Within r²SCAN, ErCuAl in P-62m is found to have a CIELAB lightness L* of 78, a CIELAB red-green coordinate a* of 0.00, a CIELAB b* of 0.00 and a CIE 1976 a,b chroma of 0.00.